Simulation summary

crystal  system  functional  remark  result
the aqueous cleavage of the Si-N bond of Si(OH)3-NHSiH3 (a cluster model of silicon nitride) by water (helped by H2PO4⁻)  3 further explicit waters, etchant at 1 mol/L, associative path  r²SCAN-D4/SMD//B3LYP-D4  this method missed its lab check; in ωB97M-V/SMD it lies below a neighboring minimum, so is no barrier from that side  relative Gibbs energy of TS2 (hydrogen transfer, 25 °C, separated reactants as zero) 20.0 kJ/mol
rearranged form of amorphous InGaZnO4 with OH, after replacing 1.7 OH per nm² by Cl  reaction OH(surface) + 1/2 Cl2(g) → Cl(surface) + 1/2 O2(g) + 1/2 H2(g), 1.16 nm² cell  RPBE//r²SCAN+rVV10  not checked against measurements; one patch of a glass that a learned potential made  avg. reaction energy, zero to current coverage 0.69 eV
amorphous HfO2 surface bearing 6.7 OH groups per nm²  imidazole adsorbed, 10 Pa gas pressure, 1.19 nm² cell  transition-state theory on optB88-vdW//r²SCAN+rVV10  not checked against measurements; one patch of a glass that a learned potential made  log₁₀ of the equilibrium fractional surface coverage of the undissociated molecule at 250 °C, reactions excluded -0.2
reaction Rh(acac)2* + H* → Rh(acac)* + Hacac* on Si-terminated MnP-type RhSi(011) (axes b < a < c)  Hacac: acetylacetone (enol), acac: acetylacetonate  harmonic transition-state theory on r²SCAN+rVV10//rev-vdW-DF2  the same calculation in rev-vdW-DF2 missed its lab check on barriers  log10(kf/s⁻¹) at 200 °C, per site at unit coverages -2.6; log10(kf/s⁻¹) at 300 °C, per site at unit coverages 0.1; log10(kf/s⁻¹) at 400 °C, per site at unit coverages 2.1; log10 of the reverse rate constant in s⁻¹ at 300 °C, per site at unit coverages 0.6
gaseous tris(dimethylamido)aluminium dimer ([Al(NMe2)3]2)  C atom (bonded to 3 H and N; C-N 1.44 Å; one of 8 alike), single molecule in vacuum  RPBE ΔSCF on r²SCAN+rVV10 geometries  its lab check passed, but lacked some of these elements  vacuum-referenced C 1s core-level binding energy calibrated against one experimental peak 290.71 eV; EB(C 1s) − EB(C 1s of C bonded to 4 H in gas-phase CH4) -0.13 eV
Al adatom on pristine freestanding monolayer h-BN  landing site, 72 atoms in the sheet supercell  r²SCAN+rVV10  -  energy of the highest occupied state referenced to the atom-side vacuum level -3.16 eV; absolute LUMO level on the vacuum scale, atom side -2.43 eV
Pt_5 cluster supported on a MoS2 monolayer  most stable configuration found, no reaction with the surface  rev-vdW-DF2  the same calculation in r2SCAN+rVV10 missed its lab check; the program warned about an electronic state  energy released per atom on forming the adsorbed cluster from free gas-phase atoms (positive if exothermic) 4.00 eV
pristine Ru(0001)  reaction Ru(EtCp)2 → C14H17Ru* + H* (by C-H scission; Ru(EtCp)2 = bis(ethylcyclopentadienyl)ruthenium) at a full inhibitor layer of 2,2,6,6-tetramethyl-3,5-heptanedione (enol) (bound by Hthd → C11H19O2* + ½ H2; 1.9 per nm²), less one molecule per cell,, A = 1.57 nm² per cell  r²SCAN+rVV10  not checked against measurements; the inhibitors move aside, over an unknown barrier  transition-state energy relative to the separated reactants -0.44 eV; reaction barrier from the adsorbed state 0.81 eV; inhibitor-induced shift in transition-state energy (inhibited minus uninhibited surface, each at its best site) 1.85 eV; reaction energy with the products still adsorbed, referenced to the separated reactants -1.21 eV